crystal; symmetry; theory; atomic volume [Å³ per atom]
RuIr₂B₂; P6₃/mmc, hexagonal; r2SCAN meta-GGA; 11.2
TiMo5HTe8; P31; r2SCAN meta-GGA; 24.7